Simulation summary

| compound | symmetry | case | functional | remark | result |
|---|---|---|---|---|---|
| diamond-cubic Ge | - | substitutional iridium atom (IrGe), charge-neutral paramagnetic centers with 1 unpaired electron, N_def = 1×10^20 cm^-3 | PBEsol (partly with r2SCAN force constants) + T-matrix and Boltzmann transport | the same calculation in r2SCAN missed its lab check; leaves out scattering by the defect's spin or reorientation; from a small supercell, whose images affect the defect strongly; the host's gap nearly or wholly closes in this functional; sensitive to a small gap between the defect's levels | κph at T = 200 K 35.3 W/mK; κph at T = 400 K 20.6 W/mK; κph at T = 600 K 14.5 W/mK |
| an extra In atom in amorphous Zr41Si11N48 | - | relaxed from the largest voids, mean over sites | RPBE on r2SCAN geometries | the same calculation in r2SCAN missed its lab check; a learned potential made the glass; the glass settled further at some sites; other atoms move most in some hops; single hops understate the barrier to diffusion | migration barrier of the lowest-energy single hop, relative to its starting site 0.84 eV; E_sol at the TS of the minimum-barrier hop (vs. bulk In) 2.49 eV |
| amorphous Ga-Zn mixed oxide with a molar Ga-to-Zn ratio of 2:1 | - | Ga atom (bonded to 4 O; 3.62 Å from the defect) at an O vacancy (charge 0; the missing O was bonded to 2 Ga and 1 Zn; nearest metals Ga at 1.5 Å, Ga at 1.7 Å, Zn at 2.6 Å, Zn at 3.2 Å and Ga at 3.6 Å) | HSE06 on r2SCAN geometries | such values missed their lab check; a learned potential made the glass | C_Q(⁷¹Ga) -7.0 MHz |
| wurtzite AlN | P63mc | Si on Al's site next to a vacancy of N, charge -1, spin 1/2, about Cs symmetry, nucleus: Al with 4 N at 1.86 to 1.90 Å, 5.24 Å from the atom with the most spin, mean of 2 alike | r2SCAN on HSE06 geometries | - | quadrupole coupling constant CQ(²⁷Al) -2.37 MHz; net spin within the atom's Voronoi cell 0.010 electrons |
| amorphous Ga-Zn mixed oxide with a molar Ga-to-Zn ratio of 1:2 | - | O atom (neighbours Ga at 1.91 Å (which has 4 O), Zn at 1.94 Å (4 O), Zn at 1.99 Å (3 O), Zn at 2.04 Å (4 O); 2.54 Å from the defect) at interstitial H (charge -1; as H on metal; nearest metals Zn at 1.7 Å, Zn at 1.7 Å, Zn at 2.6 Å, Ga at 2.7 Å and Zn at 2.7 Å) | HSE06 on r2SCAN geometries | such values missed their lab check; a learned potential made the glass; usually not the lowest form at this charge | ¹⁷O C_Q 2.22 MHz; EFG tensor asymmetry 0.56 |
| 4H-SiC | - | silicon-on-carbon antisite neighboring a carbon vacancy (SiC–VC), h and k C sites, moment 1 μB for q = +1 and 0 μB for q = 0, metastable structure for q = +1 | HSE06 + one-dimensional multiphonon theory | other routes probably dominate; such values missed their lab check badly, and real capture can be far faster | electron capture cross section by direct multiphonon emission at room temperature for the defect in charge state +1 4.3e-20 cm²; electron capture cross section by direct multiphonon emission at 150 K for the defect in charge state +1 2.1e-20 cm²; electron capture cross section by direct multiphonon emission at 450 K for the defect in charge state +1 1.3e-19 cm²; electron capture coefficient Cn at room temperature by direct multiphonon capture, initial charge state +1 8.4e-13 cm³/s; thermal activation energy of σn near 300 K, electron capture at q = +1 0.05 eV |
| hydroxylated wurtzite ZnO(0001) surface with a bridging OH density of 5.6 nm⁻² | - | reaction O-H* + InMe2(dmp) → O-InMe(dmp)* + CH4 (first ligand exchange; dmp = 3-dimethylaminopropyl), 1.08 nm² supercell | r2SCAN+rVV10 | the polar slab has an unscreened field | zero-point contribution to the activation energy from an intermediate -0.14 eV; zero-point correction to ETS, with the separated reactants as the zero of energy -0.09 eV; ZPE contribution to the adsorption energy of the precursor state before reaction 0.02 eV; ΔE_ZPE of the overall reaction, from separated reactants to separated products -0.02 eV |
| clean NiSi(010) (Pnma setting, b the shortest axis) | - | surface Si atom (bonded to 4 Ni and Si, and to C of the adsorbate; 0.1 Å above the adsorbate-free surface's top heavy atom; one of 2 alike) beside intact adsorbed CpH, surface coverage 0.89 nm⁻² | RPBE ΔSCF on r2SCAN+rVV10 geometries | its lab check passed, but had no case like this; the thin slab distorts; the surface is metastable, as it has a lower form | Si 2p3/2 core-level binding energy relative to EF (calibrated against one experimental peak) 99.36 eV; XPS chemical shift of Si 2p3/2 from the substrate component -0.32 eV |
| RuSi | Pm3̄m, no. 221 | vanadium diffusion via vacancies, on the Si sublattice, in a pair with one Si vacancy | RPBE on r2SCAN geometries | not checked against measurements; the lone guest isn't fully relaxed; a moment differs between the k-meshes | binding energy of the solute–vacancy pair (positive values mean binding) 0.14 eV |
| antipolar orthorhombic Pbca ZrO₂ with a gadolinium cation fraction of 12.5% and a compensating oxygen-vacancy concentration of 3.12% of O sites | - | in-plane lattice fixed to the polar phase's (111) plane at 0% biaxial strain, most stable orientation of this phase, one Zr₂₈Gd₄O₆₂ special quasirandom structure | HSE06 on r2SCAN+rVV10 geometries | not checked against measurements; a more distorted form of the stress-free polar phase is lower; 4f levels left out | HOMO offset relative to the polar Pca2_1 film, with levels aligned at the anions -0.06 eV; conduction-band offset relative to the polar Pca21 film (anion-aligned) 0.15 eV |
| HfZrO4 | Pc | Ta on Hf's site next to interstitial O, polar orthorhombic phase, Hf and Zr in alternate (001) planes, charge -2, spin 1/2, about C1 symmetry, nucleus: O with 2 Zr at 2.01 to 2.17 Å and 1 Ta at 2.10 Å, 2.1 Å from the atom with the most spin | r2SCAN on HSE06 geometries | in a test radical the isotropic part was over 25% off the all-electron value | ¹⁷O hyperfine coupling (Axx + Ayy + Azz)/3 -2.48 MHz; anisotropic part b of the ¹⁷O hyperfine interaction (A∥ = a_iso + 2b) -4.32 MHz |
| near-interface O vacancy complexed with 2 H atoms at Al₂O₃/cation-terminated In₀.₅Ga₀.₅As(001) | - | d = 0.1 Å into In₀.₅Ga₀.₅As, measured from interface 1 (Al₂O₃ on the upper, cation-terminated (001) face of In₀.₅Ga₀.₅As) | HSE06 | one site in one model; this method missed its lab check | isotropic 115In hyperfine splitting constant of the atom bearing the most spin density, in the +1 charge state 3227.8 MHz |
| amorphous Ga-Zn mixed oxide with a molar Ga-to-Zn ratio of 1:1 | - | Ga atom (neighbours O at 1.79, 1.84, 1.87 and 1.89 Å; nearest metal Zn at 2.80 Å; 6.04 Å from the defect) at an O vacancy holding one H (charge 0; as H on metal; the missing O was bonded to 1 Ga and 3 Zn; nearest metals Zn at 1.7 Å, Zn at 2.0 Å, Ga at 2.2 Å, Zn at 2.7 Å and Zn at 3.0 Å) | HSE06 on r2SCAN geometries | a learned potential made the glass; it may ionize in a larger cell; this form is never the stable one in HSE06 | s-projected atomic spin population (PAW sphere) 0.004 electrons; np↑ − np↓ within the atomic PAW sphere 0.002 electrons; d-orbital spin population in the atom's PAW sphere 0.000 electrons |
| the reaction W(CO)5* → W(CO)4* + CO* on W(110) | - | - | optB88-vdW//rev-vdW-DF2 | this method puts whole depositions too far uphill; a ligand is bound by another atom than usual | reaction energy relative to isolated adsorbed species, without coadsorbate interactions -0.42 eV |
| hexagonal La₂O₃(0001) with no adsorbates | - | etch step F2(g) → F (on 2 La and 1 O) + F (on 3 La), with the surface's La-O formed (F2 breaking its F-F bond), cell area 1.20 nm² | r2SCAN+rVV10 | not checked against measurements | reaction energy from separated reactants to product -3.14 eV |
| Zn₂SnO₄ (P₄₁₂₂) with F at 3.1×10²¹ cm⁻³ on 6.25% of O sites | - | neutral charge state, periodic dopant images, 3 Zn and 1 Sn nearest neighbours, cell held at the pristine r2SCAN lattice, site symmetry 1, SOC neglected | LAK on r2SCAN geometries | not checked against measurements; another form is close in energy, and other methods may prefer it | Fermi energy above the conduction band edge for jellium doping of the pure host to the same electron density 1.916 eV |
| rutile GeO2 | P42/mnm | Ba on Ge's site | r2SCAN with HSE06 band edges | a further charge may be stable | maximum stable charge state 0.00 e; lower end of the stable charge-state range -2 e |
| W(OH)₃F₃ + H₂O → W(OH)₄F₂ + HF (gas-phase protonolysis) | - | - | ωB97X-D3(BJ) | - | bond length r(W–F) (reactant 1, reacting bond) 1.88 Å; MBO(W–F) for the reacting bond in the first reactant 0.97; net charge on the W atom in reactant 1 by Hirshfeld partitioning 0.91 e; R_H–O (reacting bond in reactant 2) 0.96 Å; Mayer's bond order for the reacting hydrogen-oxygen bond in the second-listed reactant 1.00 |
| amorphous In-Zn mixed oxide with a molar In-to-Zn ratio of 1:3 | - | Zn atom (bonded to 4 O at 1.94 to 2.05 Å), melt-quench model no. 7, without defects | LAK on r2SCAN geometries | such values missed their lab check; a learned potential made the glass; the sign means little, as η is near 1 | nuclear quadrupole coupling constant C_Q of ⁶⁷Zn -15.9 MHz |
| pristine Cu(100) | - | ordered monolayer of the phosphonic acid C6H2F5O3P (R-PO(OH)2 → RPO3H* + ½ H2, R = pentafluorophenyl), 2-molecule cell, 3.94 molecules/nm² | optB88-vdW on rev-vdW-DF2 geometries | this kind of calculation missed its lab check; such changes were mostly too negative; noisy by about 0.05 eV | Φ_coated − Φ_uncoated -0.03 eV |
| monoclinic ZrO₂ | P2₁/c, no. 14 | substitutional germanium on the zirconium site neighboring substitutional tantalum on the zirconium site (GeZr–TaZr), charge -1, atom: Ge with 3 O at 1.93 to 2.03 Å, part of the defect | PBEsol ΔSCF on r2SCAN geometries | such values missed their lab check | Ge 2p XPS chemical shift vs. Ge on the Zr site (q = 0) -1.83 eV |
| bare Mo(110) surface | - | band of the antisymmetric deformation of CH3 bonded to In and Mo (the higher in wavenumber of 2 such; one mode per cell) at the reacting site after the step InMe3 → InMe2* + Me*, 1.1 nm² surface cell | r2SCAN+rVV10 | such values missed their lab check in r2SCAN+rVV10; the product may have lower forms | band position (harmonic approximation) 1416 cm⁻¹; harmonic freq. (deuterated, H → D) 1031 cm⁻¹ |
| amorphous In-Ga-Zn oxide (In:Ga:Zn = 3:1:1) | - | O vacancy with one H 2.4 Å away (charge 0; as H on metal; the missing O was bonded to 3 In and 1 Ga; the metals nearest to the vacant site are Ga at 1.6 Å, In at 2.3 Å, In at 2.5 Å, In at 3.6 Å and Ga at 3.8 Å) | LAK on r2SCAN geometries | not checked against measurements; a learned potential made the glass; it may ionize in a larger cell; this form is never the stable one in HSE06 | standard deviation σ of the entire In, Ga and H hyperfine pattern in ESR 148.1 mT; second-moment width √M2 of the full In, Ga and H ESR hyperfine envelope omitting the nucleus with the largest share of M2 28.0 mT; spin delocalization (participation ratio, fraction of the ~170-atom cell) 0.029 |
| t-HfO₂:Sc (P42/nmc) with 6.25% Sc on the cation sublattice and 1.56% charge-compensating V_O on the O sublattice | - | in-plane lattice fixed to the polar phase's (111) plane at -3% biaxial strain, most stable orientation of this phase, one Hf₃₀Sc₂O₆₃ special quasirandom structure | PBEsol | the same calculation in r2SCAN+rVV10 missed its lab check; the tetragonal cell is distorted, and is tetragonal only on average | ΔE relative to the polar Pca2_1 film -35.1 meV per formula unit |
| C on Si's site near the interface of SiO2 on the polar faces of 4H-SiC | - | 2.3 Å into the amorphous SiO2 from interface 2, the C face, (000-1), of 4H-SiC against SiO2, at a site bonded to 4 O | HISS | one site in one model; a metastable level in HSE06; includes a wider rearrangement of the stack; involves a charge that breaks a bond of the interface's own; not converged with the cell's size; the same calculation in HSE06 missed its lab check | (0/-1) charge transition level above the VBM of 4H-SiC 3.30 eV; (-1/-2) charge transition level above the VBM of 4H-SiC 2.94 eV |
| hydroxylated α-Al2O3(0001), with 15.3 bridging OH per nm² | - | band of the O-H stretch of hydrogen-bonded OH bonded to two Al and Ru (one mode per cell) at the reacting site after the step Ru(dmbd)(CO)3 → Ru(dmbd)(CO)2* + CO (dmbd = 2,3-dimethylbutadiene), 1.4 nm² cell | PBEsol | such values missed their lab check in r2SCAN+rVV10; the product may have lower forms | band position (harmonic approximation) 3249 cm⁻¹ |
| planar-constrained hexagonal h-ZnO with 16.7% of the cations replaced by Li and 16.7% by Sc | - | fully relaxed, single Zn₃₂Li₈Sc₈O₄₈ SQS | PBEsol | not checked against measurements | ΔE relative to wurtzite 29.2 meV per formula unit |
| lone Ru adatom on stepped Re(0001) at the B step (triangular microfacet) | - | - | transition-state theory on RPBE with r2SCAN+rVV10's prefactor | the same calculation in r2SCAN+rVV10 missed its lab check on barriers | k_terrace per path for hopping (T = 25 °C) 61000 s⁻¹; k_terrace per path for hopping (T = 100 °C) 2.3e+06 s⁻¹; k_terrace per path for hopping (T = 250 °C) 1.4e+08 s⁻¹; k_terrace per path for hopping (T = 400 °C) 1.4e+09 s⁻¹ |
| amorphous Si₄₀C₄₄H₆₀ (SiC:H, [H] = 42 at.%) | - | reaction Si-CH3 + CH3OH → Si-OCH3 + CH4 of one molecule with one Si-CH3 bond, at one typical 1.89 Å bond of the attacked SiC4 unit, leaving-group C attached to 3 H and 1 Si, its other bonds at 111°, 111° and 112° to this one | r2SCAN on r2SCAN+rVV10 geometries | not checked against measurements; the glass is a bond-switching model | energy of the pre-reaction complex relative to the gas-phase molecule and the bare glass 0.89 eV |
| wet-etch step in which aqueous OH⁻ and N(CH₃)₄⁺ together break the Si-Ge bond of the SiGe model Si(GeH₃)₃-GeH₃ | - | extra explicit H2O: 3, etchant: 1 mol/L, preassociated, mechanism: associative | PBE0-D3(BJ)/SMD//B3LYP-D4 | this method missed its lab check | ΔG(separated reactants → reactant complex) at 25 °C 24.9 kJ/mol; Gibbs energy of activation Δ‡G for TS1 measured from the isolated reactants (formation of the Si-O bond, 25 °C) 49.5 kJ/mol; relative Gibbs energy of intermediate 1 (adduct, 25 °C, separated reactants = 0) 37.7 kJ/mol; Gibbs free energy of the second intermediate (bond cleaved, new group on the central atom) relative to the separated reactants at 25 °C 29.7 kJ/mol; Gibbs free energy of TS3 (H transfer) relative to the separated reactants at 25 °C 32.5 kJ/mol; Gibbs free energy change from the separated reactants to the product complex at 25 °C -27.1 kJ/mol |
| gaseous [MgBr2]2 | - | name: magnesium dibromide dimer | G0W0@ωB97X-D3(BJ)//ωB97X-D3(BJ) | not checked against measurements | electron binding energy of occupied level 8, numbered downward from the highest with degenerate levels taken together 23.2 eV; electron binding energy of occupied level 9, numbered downward from the highest with degenerate levels taken together 25.0 eV |
| zincblende Si₀.₅Ge₀.₅ | - | substitutional sulfur on the silicon site (SSi), an ordered alloy, charge +1, spin 1/2, about Td symmetry, nucleus: Ge with 4 Si at 2.40 to 2.41 Å, 3.83 Å from the atom with the most spin, mean of 12 alike | DD-PBE0 on HSE06 geometries | the isotropic part lacks core polarization | isotropic hyperfine coupling A_iso of the ⁷³Ge nucleus -7.55 MHz; ⁷³Ge axial hyperfine parameter b (defined by A∥ = a + 2b) -0.32 MHz |